Crystal	Functional	Remark	Dissociation enthalpy (T = 298 K) [kJ mol⁻¹]	Reaction Gibbs free energy at 298 K and 1 bar [kJ mol⁻¹]	Reaction Gibbs free energy at 500 K and 1 bar [kJ mol⁻¹]	Reaction Gibbs free energy at 700 K and 1 bar [kJ mol⁻¹]
gas-phase reaction [La(NHtBu)3]2 → 2 La(NHtBu)3	ωB97M-V//PBE0-D3(BJ)	not checked against measurements	222.0	163	120	77
gas-phase reaction [GaI3]2 → 2 GaI3	ωB97M-V//PBE0-D3(BJ)	-	71.8	19	-21	-61